DFT results

Formula  Space group  Case  Functional  Remark  Result
gas-phase dissociative ionization e⁻ + iPr-amd → (CH3)2CHNC(CH3)N⁺ (rearranged) + iPr + 2 e⁻  -  parent molecule: the neutral radical of the N,N'-diisopropylacetamidinato ligand  B2GP-PLYP-D3(BJ)//ωB97X-D3(BJ)  not checked against measurements  thermochemical threshold at 0 K 8.60 eV
gas-phase ion-pair formation e⁻ + TiCl(OMe)2 → TiCl(OMe)⁺ + OCH3⁻ + e⁻  -  -  CCSD(T)//ωB97X-D3(BJ)  not checked against measurements  thermochemical threshold at 0 K 10.45 eV
ZrOsSi  Pnma  r2SCAN structure, axes b < a < c  r2SCAN + Boltzmann transport with a constant mean free path  this method missed its lab check; it has a gap, or nearly one, in some functional, so may be no metal; the bands' parts of the mean Hall coefficient nearly cancel, so unequal scattering could change even its sign  Hall carrier concentration n_H at 295 K (from the magnitude of the mean R_H) 0.195 ×10²² cm⁻³; Hall mobility per nanometre of carrier mean free path (T = 295 K) 2.32 cm²/(V s)
ThCr2Si2-type BaNi2As2  -  crystal structure from r2SCAN  DFT (PBEsol)  -  Sharvin conductance per unit area through the (001) plane 0.349 ×10¹⁵ S/m²; Sharvin conductance per unit area through the (100) plane 0.761 ×10¹⁵ S/m²; Sharvin conductance per unit area through the (110) plane 0.762 ×10¹⁵ S/m²; Sharvin conductance per unit area through the (101) plane 0.742 ×10¹⁵ S/m²; Sharvin conductance per unit area through the (111) plane 0.751 ×10¹⁵ S/m²
hydroxylated monoclinic ZrO2(001), with 7.5 bridging OH per nm²  -  reaction O-H* + HfCp(NMe2)3 → O-Hf(C5H5)(NMe2)2* + HNMe2 (first ligand exchange), 1.07 nm² cell  HSE06-D3(BJ)//r2SCAN+rVV10  r2SCAN+rVV10 missed its lab check on barriers; crowded by its periodic images; includes a rearrangement after desorption  overall kinetic barrier (largest E_later − E_earlier over all pairs of states, counting desorption) 0.31 eV
electron-impact dissociative attachment of ZrBr2 gas forming ZrBr and Br⁻  -  -  PBE0-D3(BJ)//ωB97X-D3(BJ)  not checked against measurements; a ground state's spin is unsure  thermochemical threshold at 0 K 1.35 eV
Ru(CH3C(CH2)C(CH2)CH2) adsorbed on Ru(10-15)  -  -  rev-vdW-DF2  this method missed its lab check  formation energy relative to Ru(s), CH4(g) and H2(g) 3.29 eV
otherwise adsorbate-free Si(111)-2×2 with adatoms  -  reaction Cl* + H* → HCl(g) (recombinative desorption) at an adatom and the nearest rest atom (Si-Cl and Ge-H), surface supercell of 1.54 nm²  transition-state theory on rev-vdW-DF2//r2SCAN+rVV10  r2SCAN+rVV10 missed its lab check on barriers; the products lie above the transition state  common logarithm of the reaction rate constant over the barrier (s⁻¹) at T = 400 °C 1.5; common logarithm of the reaction rate constant over the barrier (s⁻¹) at T = 600 °C 4.2; common logarithm of the reaction rate constant over the barrier (s⁻¹) at T = 800 °C 6.0; common logarithm of the reaction rate constant over the barrier (s⁻¹) at T = 1000 °C 7.2
gas-phase dissociation Si(NH2)(NMe2)3 → Si(NMe2)3 + NH2  -  -  r2SCAN-D4//ωB97X-D3(BJ)  not checked against measurements  0 K bond dissociation energy 4.39 eV
gaseous WCpH2  -  name: (cyclopentadienyl)dihydridotungsten  binary-encounter-Bethe (BEB) theory on Hartree-Fock orbitals with an ωB97M-V threshold  not checked against measurements; Hartree-Fock's electronic state may differ from DFT's; a ground state's spin is unsure  total electron-impact ionization cross section at 50 eV 15.8 Å²; total electron-impact ionization cross section at 70 eV 16.5 Å²; total electron-impact ionization cross section at 100 eV 15.9 Å²; total electron-impact ionization cross section at 200 eV 12.5 Å²; total electron-impact ionization cross section at 500 eV 7.28 Å²; total electron-impact ionization cross section at 1000 eV 4.41 Å²
(CH3)2NNH2* dissociation to CH3N(CH2)NH2* + H* on CH2CHCHCH2/Mo(110) with 1.8 CH2CHCHCH2 species/nm²  -  A = 1.12 nm²  harmonic transition-state theory on RPBE//rev-vdW-DF2  any barrier to entering the layer is left out; may be too fast, as any rise to the separated fragments isn't counted  log10 of the reactive uptake coefficient at 300 °C, excluding site blocking by the layer -8.0
cubic rocksalt (B1) AlN with calcium and hafnium substituting 12.5% and 12.5% of the cations, respectively  -  zero stress, one Al36Ca6Hf6N48 special quasirandom structure (SQS)  r2SCAN+rVV10  -  average AIM (Bader) charge of Al 2.52 e; average AIM (Bader) charge of Hf 2.40 e; average AIM (Bader) charge of Ca 1.38 e; average AIM (Bader) charge of N -2.36 e
BaRhGe3  I4mm, #107  crystal structure from r2SCAN  DFT (PBEsol)  -  Sharvin conductance per unit area through the (001) plane 0.404 ×10¹⁵ S/m²; Sharvin conductance per unit area through the (100) plane 0.342 ×10¹⁵ S/m²; Sharvin conductance per unit area through the (110) plane 0.336 ×10¹⁵ S/m²; Sharvin conductance per unit area through the (101) plane 0.367 ×10¹⁵ S/m²; Sharvin conductance per unit area through the (111) plane 0.349 ×10¹⁵ S/m²
amorphous InGaZnO4  -  O atom (bonded to 2 In, 1 Ga and 1 Zn; to 1 In, 1 Ga and 1 Zn without the defect; 2.78 Å from the defect) at an O vacancy holding two H (charge 0; as two H on metals; the missing O was bonded to 3 In and 1 Zn; nearest metals In at 2.1 Å, In at 2.3 Å, Zn at 2.3 Å, In at 2.4 Å and Zn at 2.9 Å)  DFT (r2SCAN)  not checked against measurements; a learned potential made the glass; includes a lasting rearrangement of the glass; with the core hole its sign may differ  initial-state oxygen 1s core-electron binding energy minus its mean value in the film without defects -0.11 eV; initial-state O 1s core-level binding energy shift relative to the same atom in the defect-free structure -0.16 eV
gas-phase electron-impact dissociative ionization e + GaHBr2 → GaBr2⁺ + H + 2e  -  -  ωB97M-V//ωB97X-D3(BJ)  not checked against measurements  thermochemical threshold at 0 K 10.99 eV
OSiO surface species on a NiSi2(111) slab with silicon termination  -  -  rev-vdW-DF2  this method missed its lab check  E_form (ref. H2O(g), SiH4(g), H2(g)) -2.72 eV